DFT results

Q: What does r2SCAN+D3(BJ) give for D022 NbAl3 (space group I4/mmm)?
A: The average DOS within approximately ±0.4 eV of the Fermi level is 0.160 states/eV per atom.

Task: estimate the HSE06 result for a P atom occupying an O lattice site in YCu2O4 (space group No. 15) (1 in 16).
Answer: average DOS within approximately ±0.4 eV of the Fermi level 0.000 states/eV per atom, net spin magnetic moment per cell 5 μ_B and max. atomic spin moment ms 0.712 μ_B

Q: What does PBEsol give for a neutral F monovacancy in NiO2F (space group No. 20) (32-atom cell)?
A: The average DOS within approximately ±0.4 eV of the Fermi level is 0.476 states/eV per atom, the spin polarisation of the electronic states near the Fermi level is -7.88 %, the net spin magnetic moment per cell is 3.998 μ_B and the max. atomic spin moment ms is 0.870 μ_B.

Q: What does r²SCAN give for Fe6B2Si (space group No. 71)?
A: The average DOS within approximately ±0.4 eV of the Fermi level is 0.589 states/eV per atom, the spin polarisation of the electronic states near the Fermi level is -36.39 % and the max. atomic spin moment ms is 2.580 μ_B.

Task: estimate the LDA result for Ba2CuAgAs2 (space group No. 38).
Answer: average DOS within approximately ±0.4 eV of the Fermi level 0.106 states/eV per atom

Q: What does mBEEF give for Ti2VSi2 (space group P4/mbm)?
A: The average DOS within approximately ±0.4 eV of the Fermi level is 0.577 states/eV per atom.

Q: What does r²SCAN give for a Ba atom occupying a Th lattice site in ThRh4B4 (space group No. 137) (1 in 4)?
A: The average DOS within approximately ±0.4 eV of the Fermi level is 0.418 states/eV per atom.

Q: What does LDA give for an As atom occupying a Se lattice site (next to 3 Mo) in TiMo3Se6Te2 (space group No. 44) (1 in 12)?
A: The average DOS within approximately ±0.4 eV of the Fermi level is 0.580 states/eV per atom.

Task: estimate the PBEsol result for a Zr atom occupying a Sr lattice site in SrHgSn (space group No. 36) (1 in 8).
Answer: average DOS within approximately ±0.4 eV of the Fermi level 0.388 states/eV per atom

Q: What does TM give for Ti2Mo2Ru (space group No. 139)?
A: The average DOS within approximately ±0.4 eV of the Fermi level is 0.560 states/eV per atom.

Q: What does MN15-L give for TiPt8 (space group No. 139)?
A: The average DOS within approximately ±0.4 eV of the Fermi level is 0.779 states/eV per atom.

Task: estimate the HSE06 result for a Cu atom occupying a Zn lattice site (next to 4 Ta and 8 Zn) in TaZn3 (space group No. 123) (1 in 24).
Answer: average DOS within approximately ±0.4 eV of the Fermi level 0.208 states/eV per atom

Task: estimate the HSE06 result for a neutral U monovacancy in U2N2Te (space group No. 164) (30-atom cell).
Answer: average DOS within approximately ±0.4 eV of the Fermi level 0.232 states/eV per atom, spin polarisation of the electronic states near the Fermi level 98.81 %, net spin magnetic moment per cell 18 μ_B and max. atomic spin moment ms 1.617 μ_B

Q: What does r²SCAN give for an Ir atom occupying a Sn lattice site in Cu2SnTe3 (space group No. 8) (1 in 5)?
A: The average DOS within approximately ±0.4 eV of the Fermi level is 0.272 states/eV per atom.

Q: What does WC give for N substituting for C (next to 6 Ta) in TaNbC2 (space group R-3m) (25% N)?
A: The average DOS within approximately ±0.4 eV of the Fermi level is 0.335 states/eV per atom.

Task: estimate the HSE06 result for Hf5Ga2Sb (space group No. 69).
Answer: average DOS within approximately ±0.4 eV of the Fermi level 0.753 states/eV per atom

Q: What does N12 give for a neutral Se monovacancy (next to 3 In and 1 Sb) in AgIn4SbSe8 (space group No. 160) (28-atom cell)?
A: The average DOS within approximately ±0.4 eV of the Fermi level is 0.109 states/eV per atom.

Q: What does HSE06 give for a Mo atom occupying a W lattice site in V3W (space group No. 123) (1 in 8)?
A: The average DOS within approximately ±0.4 eV of the Fermi level is 1.057 states/eV per atom.

Q: What does r²SCAN give for TaRu3Al2 (space group No. 123)?
A: The average DOS within approximately ±0.4 eV of the Fermi level is 0.375 states/eV per atom.

Q: What does vdW-DF-cx give for Sc4BiAsSe2 (space group No. 10)?
A: The average DOS within approximately ±0.4 eV of the Fermi level is 0.464 states/eV per atom.

Q: What does MN15-L give for neutral Ag on the Zn site (14-fold site) in AgCu2Zn3 (space group No. 123) (24-atom cell) (remark: doubtful)?
A: The average DOS within approximately ±0.4 eV of the Fermi level is 0.233 states/eV per atom.

Q: What does r2SCAN+SOC give for neutral Au on the Pd site (site 2 of 2) in Pd3Au (space group No. 139) (32-atom cell)?
A: The average DOS within approximately ±0.4 eV of the Fermi level is 1.303 states/eV per atom.

Task: estimate the HSE06 result for a Sn atom occupying a Ga lattice site in Ti5Ru4Ga (space group No. 123) (1 in 4).
Answer: average DOS within approximately ±0.4 eV of the Fermi level 0.380 states/eV per atom

Task: estimate the rVV10+SOC result for Sb substituting for Se (site 1 of 2) in VSe2 (space group P63/mmc) (12.5% Sb).
Answer: average DOS within approximately ±0.4 eV of the Fermi level 0.599 states/eV per atom, net spin magnetic moment per cell 2.937 μ_B, max. atomic spin moment ms 0.905 μ_B and largest absolute orbital contribution to an atom's magnetic moment 0.007 μ_B